Calculated properties

La₄N₂SeS₂ (C2/m, no. 12) / r2SCAN+rVV10 / hole effective mass at 28 degrees from the direction perpendicular to the bc plane: 0.37 m₀ / effective hole mass parallel to b: 2.1 m₀ / hole effective mass mh* at 13° to the [10−1] axis: 4.1 m₀